Task: estimate the hybrid DFT (HSE06) result for interstitial H near the HfO2/Si(001) interface (0.9 Å into the Si from interface 1, the upper (001) face of Si against HfO2, bonded to 1 O at charge +1, bonded to 1 Si at charge -1) (remark: one site in one model; its depth differs with its charge; this method missed its lab check; includes rebonding).
Answer: mass-weighted distortion ΔQ (+1/-1) 11.4 amu^½ Å

Task: estimate the transition-state theory on r²SCAN+rVV10 result for tetrakis(dimethylamido)hafnium adsorbed on a full inhibitor layer of acetic acid (bound by AcOH + OH* → C2H3O2* + H2O; 5.7 per nm²) on wurtzite CoO(0001) with 5.7 bridging OH per nm² (a model of cobalt's native oxide) (1.40 nm² cell, gas at 10 Pa) (remark: not checked against measurements; with estimated vibrations).
Answer: log10 of the equilibrium site occupancy (fraction of sites) by the intact molecule at 250 °C, neglecting reactions -10.5

Q: What does r²SCAN+rVV10 give for the reaction Hf* + 4 F* + 3 Hhfac(g) → Hf vacancy + HfF(hfac)3(g) + 3 HF(g) at a top Hf atom (originally bonded to 6 F) on amorphous HfF4 (1.39 nm² cell) (remark: this method missed its lab check on which materials etch; one site of one small amorphous model)?
A: The overall reaction energy per removed atom is 2.39 eV.

Task: estimate the hybrid DFT (HSE06) result for H interstitial near the interface of SiO2 and Si0.75Ge0.25(001) strained to Si (within amorphous SiO2, 5.6 Å off interface 1, attached to 1 O in charge state q = +1, to 1 Si in charge state q = -1) (remark: one site in one model; one charge is only metastable; this method missed its lab check).
Answer: ε(+1/0) − E_VBM, Si0.75Ge0.25 1.36 eV, trap level (+1/0) below EC of Si0.75Ge0.25 -0.44 eV, +1/0 trap level above the valence band edge of amorphous SiO2 5.43 eV and trap level (+1/0) below EC of a-SiO2 2.04 eV

Task: estimate the rev-vdW-DF2//r²SCAN+rVV10 result for AlMe2Cl adsorbed on bare diamond(100), with symmetric dimers (2×1) (coverage 0.99 per nm², intact) (remark: the same calculation in r2SCAN+rVV10 missed its lab check; partly dissociated, with a bond stretched by over 18%; counts from the monomer, though the vapour can be largely dimers; at best metastable, as a reacted form is lower in r2SCAN+rVV10).
Answer: adsorption energy (negative if bound) -1.11 eV

Task: estimate the DFT (r2SCAN) result for Al-for-Ir substitution at the CSL interface of IrAl(110) and WC-type TaN(0001) (Ta-terminated) (substituting on the most compressed Ir site, one antisite atom per 1.14 nm², matched at 9:16 surface cells, rotated by 5.9°, TaN strained by -0.4% and -4.2%) (remark: not checked against measurements; an idealized interface, with no sites tried inside the TaN).
Answer: E_seg relative to a substitutional site in bulk IrAl (negative if bound) 0.06 eV

Q: What does DFT (LDA) give for 5-layer MoS2 with AbA BcB CaC AbA BcB stacking (stacking sequence read from the bottom up, capital letters denote anions) (remark: not checked against measurements)?
A: The V_2 − V_1 (mean electrostatic potential at each layer's atoms, layers numbered from the bottom) is -68.8 mV, the V_3 − V_2 (mean electrostatic potential at each layer's atoms, layers numbered from the bottom) is -82.8 mV, the V_4 − V_3 (mean electrostatic potential at each layer's atoms, layers numbered from the bottom) is -82.3 mV and the V_5 − V_4 (mean electrostatic potential at each layer's atoms, layers numbered from the bottom) is -96.5 mV.

Q: What does hybrid DFT (HSE06) give for polar o-HfO2 with 6.25% of the cations replaced by Ca and 3.12% of the O sites left vacant as compensation (fully relaxed, single Hf30Ca2O62 SQS) (remark: not checked against measurements)?
A: The ε∞ (mean) is 4.30.

Q: What does PBE0-D3(BJ)/SMD//B3LYP-D4 give for the aqueous oxidation of the Si-H bond of Si(OSiH3)3-H (a cluster model of silicon's native oxide) by H2O2 with H3O⁺ (3 further explicit waters, etchant at 1 mol/L, its parts already together, a second alternative to the lowest path found, multistep oxidation) (remark: this method missed its lab check)?
A: The effective activation Gibbs energy at 25 °C (maximum rise above the lowest preceding minimum, reactants included) is 120.4 kJ/mol.

Q: What does harmonic transition-state theory on r²SCAN+rVV10//rev-vdW-DF2 give for the reaction OH* → H* + O* on Si-terminated hexagonal MoSi2(10-11) (remark: the same calculation in rev-vdW-DF2 missed its lab check on barriers)?
A: The lg(k_fwd/s⁻¹) at 200 °C is 4.1, the lg(k_fwd/s⁻¹) at 300 °C is 5.6, the lg(k_fwd/s⁻¹) at 400 °C is 6.8 and the common logarithm of the rate constant of the back reaction in s⁻¹ per site, at 300 °C and unit coverages is 2.2.

Task: estimate the hybrid DFT (HSE06) result for a vacancy of Pd in free-standing monolayer PdS2 (pentagonal) (remark: the spin is unsure; may be a broken-symmetry spin state; such sites, shapes and spins missed their lab check).
Answer: net spin magnetic moment (q = +1) 1 Bohr magnetons and net spin magnetic moment (q = 0) 0.0 Bohr magnetons

Q: What does PBEsol at r²SCAN's lattice give for the Ti–C complex (Ti_Si–C_Si) in beta-trisilicon tetranitride (charge -2, C1 symmetry, local vibrational mode: the highest of 2 found about its light atoms, mainly a stretch of N-C) (remark: the ground state's spin is unsure; the defect has a further local mode, which wasn't calculated; further local modes may be missing)?
A: The harmonic wavenumber ν̃ is 1208 cm^-1.

Q: What does hybrid DFT (HSE06) give for substitutional K on the Ga site (K_Ga) in gallium(III) nitride (GaN) (total magnetization (μB): 1 for q = -1, 0 for q = -2) (remark: such values missed their lab check)?
A: The luminescence band width at 0 K for capture of an electron by the defect with charge -1 is 0.41 eV and the emission bandwidth at 0 K for hole capture by a center of charge -2 is 0.35 eV.

Task: estimate the DD-PBE0 result for the molecular H2 interstitial defect in amorphous GaZnO (Ga/Zn = 1/2) (vs. gas-phase H2, Fermi level set to the CB edge) (remark: a learned potential made the glass; not checked against measurements).
Answer: standard deviation of the formation energy of intact H2 over void-adjacent sites in charge state 0 0.08 eV

Task: estimate the r²SCAN+rVV10 result for a Cl atom (bonded to 3 Rh of the surface) of reacted SiMe3Cl (split into C2H6Si (on Rh), CH3 (on Rh) and Cl (on Rh)) on adsorbate-free Rh(111) (at a coverage of 1.01/nm²) (remark: other products may be lower).
Answer: closest Cl–Rh contact distance to the surface 2.43 Å, maximum bond length r_max(Cl–Rh_surf) 2.47 Å and vertical distance above the highest heavy atom of the adsorbate-free surface 1.9 Å

Q: What does scalar-relativistic ωB97M-V give for a pair of neutral As and Rb atoms in vacuum (lowest potential curve found, separated-atom asymptote set to zero) (remark: not checked against measurements)?
A: The interatomic potential energy U(r) at r = 2.2 Å is 1.363 eV, the interatomic potential energy U(r) at r = 2.4 Å is 0.256 eV, the interatomic potential energy U(r) at r = 2.6 Å is -0.545 eV and the interatomic potential energy U(r) at r = 2.8 Å is -0.941 eV.